{"formula": "Pd8SnAs2", "sg": "C2/m", "xc": "DFT (r2SCAN)", "average net Bader charge per Pd atom [e]": -0.14, "average net Bader charge per Sn atom [e]": 0.81, "average net Bader charge per As atom [e]": 0.17}
{"formula": "trigonal CsNaNpI6", "sg": "P-31c, no. 163", "xc": "r2SCAN+U", "average net Bader charge per Cs atom [e]": 0.86, "average net Bader charge per Na atom [e]": 0.87, "average net Bader charge per Np atom [e]": 1.97, "average net Bader charge per I atom [e]": -0.62}
{"formula": "orthorhombic Mo2Ni3Si", "sg": "Amm2, no. 38", "xc": "DFT (r2SCAN)", "average net Bader charge per Mo atom [e]": 0.58, "average net Bader charge per Ni atom [e]": -0.44, "average net Bader charge per Si atom [e]": 0.15}
{"formula": "orthorhombic Pd8Au2Se", "sg": "Imm2, no. 44", "xc": "DFT (r2SCAN)", "average net Bader charge per Pd atom [e]": 0.04, "average net Bader charge per Au atom [e]": -0.20, "average net Bader charge per Se atom [e]": 0.08}
{"formula": "orthorhombic MgZr2Ta", "sg": "Pmmm, no. 47", "xc": "DFT (r2SCAN)", "average net Bader charge per Zr atom [e]": 0.31, "average net Bader charge per Ta atom [e]": -1.34}
{"formula": "monoclinic La4Ni2Au5", "sg": "P2/m, no. 10", "xc": "DFT (r2SCAN)", "average net Bader charge per La atom [e]": 1.55, "average net Bader charge per Ni atom [e]": -0.65, "average net Bader charge per Au atom [e]": -0.98}
{"formula": "hexagonal Ce3MnGaS7", "sg": "P6_3, no. 173", "xc": "DFT (r2SCAN)", "average net Bader charge per Ce atom [e]": 1.92, "average net Bader charge per Mn atom [e]": 1.20, "average net Bader charge per Ga atom [e]": 1.31, "average net Bader charge per S atom [e]": -1.18}
{"formula": "monoclinic V5Te8", "sg": "C2/m, no. 12", "xc": "r2SCAN+rVV10", "average net Bader charge per V atom [e]": 1.14, "average net Bader charge per Te atom [e]": -0.71}
{"formula": "rhombohedral Sm2Co5Ga2", "sg": "R-3m, no. 166", "xc": "DFT (r2SCAN)", "average net Bader charge per Sm atom [e]": 1.37, "average net Bader charge per Co atom [e]": -0.48, "average net Bader charge per Ga atom [e]": -0.17}
{"formula": "trigonal Rb3CaHg2Cl9", "sg": "P-3m1, no. 164", "xc": "r2SCAN+rVV10", "average net Bader charge per Rb atom [e]": 0.90, "average net Bader charge per Ca atom [e]": 1.57, "average net Bader charge per Hg atom [e]": 0.98, "average net Bader charge per Cl atom [e]": -0.69}
{"formula": "hexagonal CeHSe", "sg": "P6_3/mmc, no. 194", "xc": "DFT (r2SCAN)", "average net Bader charge per Ce atom [e]": 1.80, "average net Bader charge per H atom [e]": -0.60, "average net Bader charge per Se atom [e]": -1.20}
{"formula": "orthorhombic SrCa7Mn6Fe2O24", "sg": "Amm2, no. 38", "xc": "r2SCAN+U", "average net Bader charge per Sr atom [e]": 1.60, "average net Bader charge per Ca atom [e]": 1.61, "average net Bader charge per Mn atom [e]": 2.01, "average net Bader charge per Fe atom [e]": 1.98, "average net Bader charge per O atom [e]": -1.20}